Calculated properties

Crystal & Space group & Functional & Result \\
\hline
lithium osmium beryllium silicide (LiOs₂Be₇Si₂) & #156 & r²SCAN & ω_log (r2SCAN) 36.3 meV; intrinsic London penetration depth calculated with r²SCAN 77 nm; clean-limit coherence length (r2SCAN) 66 nm; spread of SC gap Δ(k) over the FS, r2SCAN 31 %; r2SCAN product λ⟨ω²⟩ of EPC constant and mean square phonon frequency 1442 meV² \\
HgSb₂S₄ & #12 & r²SCAN & V/N 26 Å^3/atom \\
SrMg₅SbAs₃ & #156 & HSE06 & calculated energy band gap 1.4 eV \\
silver iron selenide (AgFeSe₂) & #33 & r²SCAN & formation energy -0.3 eV atom⁻¹ \\
LaSnSbO₆ & #149 & r²SCAN & electron effective mass 0.47 m0 \\
titanium technetium ruthenium antimonide (TiTcRuSb) & #216 & r2SCAN+rVV10 & V/N 15 Å^3/atom \\
Cs₃BSb₂ & #14 & r2SCAN+rVV10 & total magnetic moment per atom 0.0 μ_B/atom \\
BaHfSeS₂ & #62 & r²SCAN & smallest principal effective mass of holes 0.60 m0; m_h* along the heaviest direction 2.27 m0; density of states effective mass of holes m_dh 2.66 m0; energy separation to the next band at the valence band maximum 0.12 eV; closest approach in energy of the top valence band to the next lower band around the VBM 0.00 eV; depth of the highest opposite-spin valence state below the valence band maximum 0.00 eV \\